Simulation summary

Formula, Space group, Case, Functional, Remark, Result
Sn2FeTaO6, "Fm-3m, #225", -, r2SCAN meta-GGA, not the ground state, largest spin moment on one atom 4.144 μB
diamond cubic Si, Fd-3m, "(110) surface, 3.8 Å film, hydrogen-capped", DFT (PBEsol), -, distance between the film's outermost nuclei other than H 1.891 Å; shortest distance between two atoms other than H 2.340 Å